First-principles data

## CsLi₂Cl₃ [I4/mmm, no. 139]
r²SCAN+rVV10 results
density: 2.98 g/cc
decomposition energy (negative if stable): 4 meV/atom
cohesive energy of the solid: 3.52 eV atom⁻¹